First-principles data

Compound  Space group  Case  Functional  Remark  Result
ZnPd6Pr  Fm-3m  -  r2SCAN  4f moments left out  net moment 0.00 μB/atom
chromium dinitride (CrN2)  P6_3/mmc  -  PBE  -  energy of formation -0.31 eV/atom
TiCrNaO4  P2_1/m  -  LDA  -  density 3.95 g/cm³
cubic antiperovskite Ca3GeO  -  -  PBE  -  density 3.26 g/cm³; cohesive energy 4.08 eV/atom; states at Fermi level 0.00 per eV per atom
FeNaS2  I-42d  -  r2SCAN  -  largest atomic moment 3.42 μB; magnetisation 0.00 T; lead of parallel spins over the best other order -503.2 meV per magnetic atom
NbCsN2  Fd-3m  -  PBE  -  volume 22.4 Å³/atom
Au2Np  P6/mmm  -  r2SCAN  -  energy of formation -0.65 eV/atom
Ir3RhS6  Pc  -  r2SCAN  -  bulk modulus 182 GPa
Sb2(HPO3)3  P-1  -  HSE06  -  calculated band gap 5.06 eV
CoW2B2  Immm  -  PBE  -  density 14.40 g/cm³; energy above competing phases -18 meV/atom; cohesive energy 7.33 eV/atom; states at Fermi level 0.49 per eV per atom
RbF  Pm-3m  -  r2SCAN  -  net moment 0.00 μB/atom
Au2CsAs  Pnma  -  HSE06  -  calculated band gap 0.00 eV
Ba2Ag(PO4)2  C2/m  -  r2SCAN  -  volume 16.7 Å³/atom
Rh3NiLi4O8  R-3m  double counting: following, kelvin: 600  PBEsol+DMFT at 600 K, paramagnetic  -  paramagnet's gap by DMFT 0.0 eV; mass enhancement by DMFT 1.3; electronic heat capacity coefficient γ by DMFT, per formula unit 63.9 mJ/(mol K²); paramagnet's largest lasting local moment along one axis by DMFT 1.8 μB; largest instantaneous local moment along one axis by DMFT 1.89 μB
MgLiKAs2  I-4m2  -  r2SCAN+rVV10  -  volume 22.1 Å³/atom
ZnTlCl3  Cmcm  -  r2SCAN+rVV10  -  calculated least direct gap 4.02 eV
CdRb2F4  I4/mmm  -  r2SCAN+rVV10  -  density 4.50 g/cm³; energy above competing phases 1 meV/atom; cohesive energy 3.73 eV/atom
Tl3ZrF7  Fmm2  -  PBE0  -  energy of formation -2.81 eV/atom
FeVO(PO4)  C2/c  -  PBE+U  -  density 3.90 g/cm³
BiAgSeCl2  Cmcm  gap: HSE06, wavelength: 589, thickness: 500  r2SCAN+rVV10 with independent particles and HSE06's gap, at long wavelengths  -  long-wave refractive index by independent particles 2.60; long-wave birefringence by independent particles 0.186
W3Se2Br12  C2/m  -  an optimally tuned hybrid with spin-orbit coupling  -  calculated band gap 1.11 eV
MgTi2N2Cl4  C2/m  -  G0W0 with the Bethe-Salpeter equation (from r2SCAN)  -  calculated optical gap by G0W0 and the Bethe-Salpeter equation 2.85 eV; energy of the lowest direct exciton by G0W0 and the Bethe-Salpeter equation 2.92 eV; calculated binding energy of the exciton that the optical gap counts 1.01 eV
ReU2B6  Pbam  -  r2SCAN  -  largest atomic moment 1.57 μB; magnetisation 0.00 T; size of the spin polarisation at Fermi level 0.0 %; lead of parallel spins over the best other order -26 meV per magnetic atom
Al5Fe4Nb  Amm2  -  PBEsol  -  density 5.95 g/cm³; states at Fermi level 0.27 per eV per atom